Simulation summary

Formula	Functional	Nearest-neighbour C_ads–Ir_surf distance [Å]	r(C–H) within the adsorbate [Å]	d(C–C) in the adsorbate [Å]
CH3CH on Ir(211)	rev-vdW-DF2	2.07	1.10	1.51